Simulation summary

| Formula | Space group | Functional | Result | measured |
|---|---|---|---|---|
| Ga2GeO5 | Pnnm | r²SCAN | m*_DOS,e 0.32 m₀; valence-band DOS effective mass 6.07 m₀; closest approach in energy of the next band to the lowest conduction band in the vicinity of the CBM 2.66 eV; electron effective mass in the lightest direction 0.31 m₀; electron effective mass in the heaviest direction 0.33 m₀; energy separation between the CBM and the opposite-spin conduction band edge 0.00 eV | - |
| LiSr2ReN4 | P21/m | r2SCAN+rVV10, without spin-orbit coupling, at 300 K | m*_DOS,e 0.95 m₀; valence-band DOS effective mass 4.42 m₀ | - |
| Zn2BeO3 | Imm2 | r2SCAN+rVV10 | m*_DOS,e 0.31 m₀; valence-band DOS effective mass 2.33 m₀; electron effective mass in the lightest direction 0.31 m₀; electron effective mass in the heaviest direction 0.32 m₀; energy separation between the CBM and the opposite-spin conduction band edge 0.00 eV; closest approach in energy of the top valence band to the next lower band around the VBM 0.12 eV | - |
| 8H-SiC | - | r2SCAN+rVV10 | m*_DOS,e 0.87 m₀; valence-band DOS effective mass 2.41 m₀; closest approach in energy of the next band to the lowest conduction band in the vicinity of the CBM 0.05 eV; electron effective mass in the lightest direction 0.33 m₀; electron effective mass in the heaviest direction 0.61 m₀; energy separation between the CBM and the opposite-spin conduction band edge 0.00 eV | SiC (α, P63mc): electron mass 0.6 m_e (averaged effective mass) |